Calculated properties

Task: estimate the r2SCAN meta-GGA result for the triclinic Mg4Ti5OsO16(0 0 1) surface (P1).
Answer: specific surface energy 0.95 J/m^2

Task: estimate the r²SCAN+rVV10 result for the (20-1) surface of NaAu2Sb2 (C2/m).
Answer: specific surface energy 0.41 J/m^2